DFT results

When As on N's site next to As on N's site in wurtzite GaN [P63mc] (charge +1, spin 1/2, about Cs symmetry, nucleus: Ga with 2 N at 1.87 Å and 2 As at 2.29 Å, 2.29 Å from the atom with the most spin) is calculated with HSE06, the ⁶⁹Ga quadrupole coupling constant is -41.2 MHz, the η_EFG is 0.88, the spin-up minus spin-down electron count in the atom's Voronoi cell is 0.061 electrons, the s-orbital spin population in the atom's PAW sphere is -0.001 electrons, the PAW-sphere p spin population of the atom is 0.040 electrons and the d-projected spin magnetization within the atom's PAW sphere is 0.013 electrons.